Computed values

## Si-Si bond breaking in Si(OH)2-Si by H2O with NH3 assistance, edge site, ten-atom Si cage with H termination, (100)-face cluster model, aqueous, 3 additional explicit H₂O, etchant at 1 mol L⁻¹, associative reaction path
LC-ωPBE-D3(BJ)/SMD//B3LYP-D4 results
remark: this method missed its lab check
product-complex free energy at 25 °C, referenced to the free reactants: -61.5 kJ mol⁻¹

## aqueous reaction Al(OH)2(H2O)-OSi(OH)3 + HF (Al–O cleavage, Al silicate cluster model), 3 additional explicit waters, etchant concentration 1 mol/L, via initial coordination of the entering group to the metal
ωB97M-V/SMD//B3LYP-D4 results
remark: this method missed its lab check; includes the metal's uptake of water; the metal may hold too few waters; forms with a further bridge, which can be much lower, were left out
product-complex free energy at 25 °C, referenced to the free reactants: -34.1 kJ mol⁻¹